GGA-PBEsol run on TiNbC2 (110) (space group P4/mmm), 8.8-Å-thick slab finished: work function = 3.95 eV
r²SCAN run on MgSc2Pd3 (10-10) (space group P-3m1), 7.9-Å-thick slab finished: work function = 3.59 eV